Computed values

- (110)-oriented Co2CrSi Heusler alloy surface, 7.9 Å thick film: DFT-PBEsol average nearest-neighbor distance ⟨dNN⟩ 2.327 angstrom, height difference between the highest and lowest nuclei in the film 6.147 angstrom, closest atom–atom distance 2.238 angstrom